{"compound": "RbAsH4", "space_group": "C2", "method": "DD-r2SCANH", "calculated band-gap energy [eV]": 3.76}
{"compound": "MgCu3S2TeSe", "space_group": "Pm", "method": "DFT-PBEsol", "calculated band-gap energy [eV]": 0.00}